hydrolysis of Si(OH)$_3$–OSi(OH)$_3$ (a cluster mimicking SiO$_2$) at the Si–O bond promoted by H$_2$SO$_4$(aq), with 3 extra water molecules treated explicitly, 1 mol L⁻¹ preassembled etchant, via an associative pathway by LC-ωPBE-D3(BJ)/SMD//B3LYP-D4 (remark: this method missed its lab check) -> Gibbs energy barrier at 25 °C (largest rise from the reactants or any minimum reached first) 74.4 kJ/mol, log10 of the Eyring rate per bond in s⁻¹ (25 °C, 1 mol/L of preassociated etchant) -0.2
the aqueous cleavage of the Si-H bond of Si(OSiH3)3-H (a cluster model of silicon's native oxide) by water (helped by H3PO4), 3 further explicit waters, etchant at 1 mol/L, an alternative to the lowest path found, associative path by PBE0-D3(BJ)/SMD//B3LYP-D4 (remark: this method missed its lab check) -> Gibbs energy barrier at 25 °C (largest rise from the reactants or any minimum reached first) 102.5 kJ/mol
cleavage of the Ge–Ge bond in the Ge cluster model GeH$_2$(GeH$_3$)-GeH$_3$ by aqueous NH$_2$O⁻, direct mechanism with no adduct intermediate, 3 additional explicit waters, etchant concentration 1 mol/L by ωB97M-V/C-PCM//B3LYP-D4 (remark: this method missed its lab check; ωB97M-V's barriers for Ge and SiGe are far above those from measured etch rates) -> Gibbs energy barrier at 25 °C (largest rise from the reactants or any minimum reached first) 113.5 kJ/mol, log10 of the Eyring rate per bond in s⁻¹ (25 °C, 1 mol/L of etchant) -7.1
GeH$_2$(SiH$_3$)-SiH$_3$ + Cl$_2$ reaction in water (Ge–Si bond oxidation, cluster model of SiGe), concerted oxidation with 3 additional explicit waters, etchant concentration 1 mol L⁻¹ by LC-ωPBE-D3(BJ)/SMD//B3LYP-D4 (remark: this method missed its lab check; ωB97M-V's barriers for Ge and SiGe are far above those from measured etch rates) -> Gibbs energy barrier at 25 °C (largest rise from the reactants or any minimum reached first) 119.3 kJ/mol, log10 of the Eyring rate per bond in s⁻¹ (25 °C, 1 mol/L of etchant) -8.1
aqueous reaction in which H$_3$PO$_4$ breaks the Ge-Ge bond of the Ge model cluster Ge(GeH$_3$)(OH)$_2$-GeH$_3$, 1 M etchant, 3 more waters treated explicitly, direct channel with no intermediate adduct, distinct from the lowest-lying path found by ωB97M-V/SMD//B3LYP-D4 (remark: this method missed its lab check; ωB97M-V's barriers for Ge and SiGe are far above those from measured etch rates) -> Gibbs energy barrier at 25 °C (largest rise from the reactants or any minimum reached first) 143.7 kJ/mol
aqueous reaction in which HF breaks the Ge-Ge bond of the Ge model cluster GeH$_2$(OH)-GeH$_3$, 1 M etchant, 3 more waters treated explicitly, direct channel with no intermediate adduct, distinct from the lowest-lying path found by r²SCAN-D4/SMD//B3LYP-D4 (remark: this method missed its lab check; ωB97M-V's barriers for Ge and SiGe are far above those from measured etch rates) -> Gibbs energy barrier at 25 °C (largest rise from the reactants or any minimum reached first) 135.1 kJ/mol
reaction of PH(O)(OCH$_2$CH$_3$)-OCH$_2$CH$_3$ with the OH⁻ ion in water that breaks the P-O bond, associative pathway, 3 additional explicit waters, etchant concentration 1 mol/L by r²SCAN-D4/SMD//B3LYP-D4 (remark: this method missed its lab check) -> Gibbs energy barrier at 25 °C (largest rise from the reactants or any minimum reached first) 64.5 kJ/mol, log10 of the Eyring rate per bond in s⁻¹ (25 °C, 1 mol/L of etchant) 1.5
aqueous cleavage of the Si-O bond of C8H24O4Si4 (SMILES C[Si]1(C)O[Si](C)(C)O[Si:1](C)(C)[O:2][Si](C)(C)O1, between its mapped atoms) by acid hydrolysis with H3O⁺, associative pathway, 3 additional explicit waters, etchant concentration 1 mol/L by PBE0-D3(BJ)/SMD//B3LYP-D4 (remark: this method missed its lab check; probably too high, as the hydronium must stay beside the bond) -> Gibbs energy barrier at 25 °C (largest rise from the reactants or any minimum reached first) 99.0 kJ/mol, log10 of the Eyring rate per bond in s⁻¹ (25 °C, 1 mol/L of etchant) -4.6
aqueous reaction in which HF breaks the Ge-Ge bond of the Ge model cluster GeH(GeH$_3$)F-GeH$_3$, associative pathway, 3 additional explicit waters, etchant concentration 1 mol/L by ωB97M-V/C-PCM//B3LYP-D4 (remark: this method missed its lab check; ωB97M-V's barriers for Ge and SiGe are far above those from measured etch rates) -> Gibbs energy barrier at 25 °C (largest rise from the reactants or any minimum reached first) 165.9 kJ/mol, log10 of the Eyring rate per bond in s⁻¹ (25 °C, 1 mol/L of etchant) -16.3
Si–N bond-breaking reaction between H$_3$PO$_4$ and Si(NH$_2$)$_3$-NHSiF$_3$ (silicon nitride in the cluster approximation) under aqueous conditions, 3 additional explicit H₂O, etchant at 1 mol L⁻¹, alternative pathway (associative) rather than the lowest found by PBE0-D3(BJ)/SMD//B3LYP-D4 (remark: this method missed its lab check; ωB97M-V's Si-N barriers are far below those from measured etch rates) -> Gibbs energy barrier at 25 °C (largest rise from the reactants or any minimum reached first) 116.7 kJ/mol
Si-Si bond scission by HF(aq) in SiH$_2$(OH)-Si(SiH$_3$)$_2$GeH$_3$ (a molecular model of SiGe), associative pathway, 3 additional explicit waters, etchant concentration 1 mol/L by ωB97M-V/SMD//B3LYP-D4 (remark: this method missed its lab check) -> Gibbs energy barrier at 25 °C (largest rise from the reactants or any minimum reached first) 53.6 kJ/mol, log10 of the Eyring rate per bond in s⁻¹ (25 °C, 1 mol/L of etchant) 3.4, log10 of the second-order Eyring rate constant per bond in L mol⁻¹ s⁻¹ (25 °C, dilute limit) 3.4
aqueous cleavage of the Si-O bond of Si(CH3)3-OSiH3 (a cluster model of a low-k organosilicate) by water (helped by acetic acid), direct mechanism with no adduct intermediate, 3 additional explicit waters, etchant concentration 1 mol/L by PBE0-D3(BJ)/SMD//B3LYP-D4 (remark: this method missed its lab check) -> Gibbs energy barrier at 25 °C (largest rise from the reactants or any minimum reached first) 104.4 kJ/mol, log10 of the Eyring rate per bond in s⁻¹ (25 °C, 1 mol/L of etchant) -5.5
the aqueous oxidation of the Si-Ge bond of Si(OH)3-GeH3 (a cluster model of SiGe) by peracetic acid, 3 further explicit waters, etchant at 1 mol/L, an alternative to the lowest path found, one-step oxidation by PBE0-D3(BJ)/SMD//B3LYP-D4 (remark: this method missed its lab check; ωB97M-V's barriers for Ge and SiGe are far above those from measured etch rates) -> Gibbs energy barrier at 25 °C (largest rise from the reactants or any minimum reached first) 83.1 kJ/mol
aqueous cleavage of the In-O bond of In(OH)2(H2O)-OGa(OH)2(H2O) (a cluster model of an oxide of In, Ga, Zn or Sn, such as IGZO or ITO) by HF2⁻, microsolvated by 3 extra waters, 1 mol/L etchant, metal binds the entering ligand first by ωB97M-V/C-PCM//B3LYP-D4 (remark: this method missed its lab check; the metal has fewer neighbors than in many solids, so may react far more easily than its film; the metal may hold too few waters; ωB97M-V's barriers on metals are below measured ones; forms with a further bridge, which can be much lower, were left out) -> Gibbs energy barrier at 25 °C (largest rise from the reactants or any minimum reached first) 52.4 kJ/mol, log10 of the Eyring rate per bond in s⁻¹ (25 °C, 1 mol/L of etchant) 3.6
the aqueous cleavage of the Si-O bond of Si(OSiH3)2(CH3)-OSiH3 (a cluster model of a low-k organosilicate) by water (helped by H3PO4), 3 further explicit waters, etchant at 1 mol/L, associative path by LC-ωPBE-D3(BJ)/SMD//B3LYP-D4 (remark: this method missed its lab check) -> Gibbs energy barrier at 25 °C (largest rise from the reactants or any minimum reached first) 101.6 kJ/mol, log10 of the Eyring rate per bond in s⁻¹ (25 °C, 1 mol/L of etchant) -5.0
aqueous cleavage of the As-O bond of As(OH)2-OAs(OH)2 (a cluster model of the native oxide of a III-V compound of As) by HF, associative pathway, second alternative to the lowest one located, 3 additional explicit waters, etchant concentration 1 mol/L by ωB97M-V/SMD//B3LYP-D4 (remark: this method missed its lab check) -> Gibbs energy barrier at 25 °C (largest rise from the reactants or any minimum reached first) 78.9 kJ/mol
the aqueous cleavage of the Si-O bond of Si(OH)F2-OSi(OH)3 (a cluster model of SiO2) by HF with H3O⁺, 3 further explicit waters, etchant at 1 mol/L, its parts already together, an alternative to the lowest path found, associative path by PBE0-D3(BJ)/SMD//B3LYP-D4 (remark: this method missed its lab check) -> Gibbs energy barrier at 25 °C (largest rise from the reactants or any minimum reached first) 48.4 kJ/mol
the aqueous cleavage of the Si-C bond of Si(OH)3-CH2SiH3 (a cluster model of SiC or SiCO) by F⁻, no further explicit waters, etchant at 1 mol/L, associative path by LC-ωPBE-D3(BJ)/SMD//B3LYP-D4 (remark: this method missed its lab check; B3LYP-D4 and ωB97M-V disagree, so the saddle may be misplaced; with so few waters the separated reactants lie too high, so the etchant seems too reactive) -> Gibbs energy barrier at 25 °C (largest rise from the reactants or any minimum reached first) 103.7 kJ/mol, log10 of the Eyring rate per bond in s⁻¹ (25 °C, 1 mol/L of etchant) -5.4
aqueous Ge-Si oxidation by CH3CO3H (SiGe cluster model: GeH(GeH$_3$)(SiH$_3$)-SiH$_3$), concerted oxidation with 3 additional explicit waters, etchant concentration 1 mol L⁻¹ by ωB97M-V/C-PCM//B3LYP-D4 (remark: this method missed its lab check; ωB97M-V's barriers for Ge and SiGe are far above those from measured etch rates) -> Gibbs energy barrier at 25 °C (largest rise from the reactants or any minimum reached first) 130.6 kJ/mol, log10 of the Eyring rate per bond in s⁻¹ (25 °C, 1 mol/L of etchant) -10.1
reaction [Ga(OH)$_3$–OSi(OH)$_3$]⁻(aq) + HCl(aq) (Ga–O cleavage, Ga silicate cluster model), route starting with metal binding of the new group, in 1 M pre-associated etchant with 3 extra explicit solvent waters by r²SCAN-D4/SMD//B3LYP-D4 (remark: this method missed its lab check; the metal has fewer neighbors than in many solids, so may react far more easily than its film; the metal may hold too few waters; ωB97M-V's barriers on metals are below measured ones; forms with a further bridge, which can be much lower, were left out) -> Gibbs energy barrier at 25 °C (largest rise from the reactants or any minimum reached first) 34.3 kJ/mol, log10 of the Eyring rate per bond in s⁻¹ (25 °C, 1 mol/L of preassociated etchant) 6.8
wet-etch step in which aqueous OH⁻ breaks the Si-N bond of the SiCN cluster model Si(OH)$_3$-NHCH$_3$, associative pathway, 3 additional explicit waters, etchant concentration 1 mol/L by PBE0-D3(BJ)/SMD//B3LYP-D4 (remark: this method missed its lab check; ωB97M-V's Si-N barriers are far below those from measured etch rates) -> Gibbs energy barrier at 25 °C (largest rise from the reactants or any minimum reached first) 53.3 kJ/mol, log10 of the Eyring rate per bond in s⁻¹ (25 °C, 1 mol/L of etchant) 3.5
the aqueous cleavage of the Si-N bond of Si(NH2)2(OH)-NHSiH3 (a cluster model of silicon nitride) by NH3, 3 further explicit waters, etchant at 1 mol/L, an alternative to the lowest path found, associative path by r²SCAN-D4/SMD//B3LYP-D4 (remark: this method missed its lab check; ωB97M-V's Si-N barriers are far below those from measured etch rates) -> Gibbs energy barrier at 25 °C (largest rise from the reactants or any minimum reached first) 91.6 kJ/mol
HBr-mediated Ge–O cleavage of Ge(OH)$_3$-OSiH$_3$ in water (cluster model for the oxide of SiGe), with 3 extra water molecules treated explicitly, 1 mol L⁻¹ preassembled etchant, via an associative pathway by PBE0-D3(BJ)/SMD//B3LYP-D4 (remark: this method missed its lab check) -> Gibbs energy barrier at 25 °C (largest rise from the reactants or any minimum reached first) 47.7 kJ/mol, log10 of the Eyring rate per bond in s⁻¹ (25 °C, 1 mol/L of preassociated etchant) 4.4
the aqueous cleavage of the Si-N bond of Si(NHSiH3)2F-NHSiH3 (a cluster model of silicon nitride) by F⁻, 3 further explicit waters, etchant at 1 mol/L, an alternative to the lowest path found, associative path by ωB97M-V/C-PCM//B3LYP-D4 (remark: this method missed its lab check; ωB97M-V's Si-N barriers are far below those from measured etch rates) -> Gibbs energy barrier at 25 °C (largest rise from the reactants or any minimum reached first) 76.2 kJ/mol